Simulation summary

Within r²SCAN, intermetallic LuThPd2 (space group Amm2) is found to have an imaginary part of the interband dielectric function at 0.5 eV of 79, an imaginary part of the interband dielectric function at 0.75 eV of 53, an imaginary part of the interband dielectric function at 1 eV of 33, an imaginary part of the interband dielectric function at 1.25 eV of 21, an imaginary part of the interband dielectric function at 1.5 eV of 17 and an imaginary part of the interband dielectric function at 2 eV of 13.
As measured, SnK2Br6 (phase not stated) has a density of 3.783 g/cm³ and a bulk modulus of 12.5 GPa. monoclinic SnK2Br6 was studied in r²SCAN+rVV10, where its shear modulus G equals 5.9 GPa, its Young's modulus equals 15.7 GPa, its Poisson's coefficient ν equals 0.33, its crystallographic density Dx equals 3.90 g/cc, its K equals 15.3 GPa and its universal elastic anisotropy (AU) equals 1.1.
bismuth gallium selenide (BiGa2Se4) (space group P4/nnc) was studied in r²SCAN shifted to the HSE06 gap + spin-orbit coupling, where its refractive index in the long-wavelength limit equals 2.92, its electronic part of the relative permittivity (εel) equals 8.51, its 589 nm refractive index equals 3.54, its birefringence in the long-wavelength limit equals 0.110, its 589 nm birefringence equals 0.256 and its direct absorption edge (α = 1 μm⁻¹) equals 2.24 eV.
Within r²SCAN, Al3Ir2NiZr2Hf (space group Amm2) is found to have a density of states at the Fermi level of 0.42 per eV per atom.
The 119Sn Mössbauer spectrum of Y3Ga2Sn2 (space group Immm) was studied in r²SCAN, where its tin isomer shift referenced to SnO2 or CaSnO3 equals 1.79 mm/s, its quadrupolar splitting for Sn equals 0.84 mm/s, its electric field gradient Vzz at Sn equals -9.97 ×10²¹ V/m² and its η of the EFG at Sn equals 0.29.
Within r²SCAN, magnesium copper phosphide (MgCuP) (space group P-62m) is found to have a CIELAB lightness of 74, an a* (CIELAB colour) of -3, a CIELAB b* of -5 and a chroma (C*ab) of 6.
Within r²SCAN, intermetallic YCr4Al8 (space group I4/mmm) is found to have an E_form of -0.31 eV atom⁻¹.
Within r²SCAN, intermetallic Ag4Ga2Al3 (space group P3m1) is found to have a volume of 16.9 Å3/atom.